compound & case & functional & remark & result \\
\hline
Si-Si bond cleavage in Si(SiH3)2(OH)-SiH3 (a cluster model of silicon) by NH3 in aqueous solution & with 3 extra explicit water molecules and 1 M etchant, via a direct route with no adduct, other than the lowest route identified & LC-ωPBE-D3(BJ)/SMD//B3LYP-D4 & this method missed its lab check & effective activation Gibbs energy at 25 °C (maximum rise above the lowest preceding minimum, reactants included) 132.3 kJ/mol \\
Sn–O bond scission in Sn(OH)3-OSn(OH)3, a molecular model of SnO2, via acidic hydrolysis with H3O⁺ in water & 2 extra explicit H2O, [etchant] = 1 M, hydrolysis pathway & PBE0-D3(BJ)/SMD//B3LYP-D4 & this method missed its lab check; rough, as its top isn't a saddle; the metal has fewer neighbors than in many solids, so may react far more easily than its film; the metal may hold too few waters; ωB97M-V's barriers on metals are below measured ones; forms with a further bridge, which can be much lower, were left out & effective activation Gibbs energy at 25 °C (maximum rise above the lowest preceding minimum, reactants included) 39.3 kJ/mol; log10 k (Eyring, per bond, k in s⁻¹, 25 °C, 1 M etchant) 5.9 \\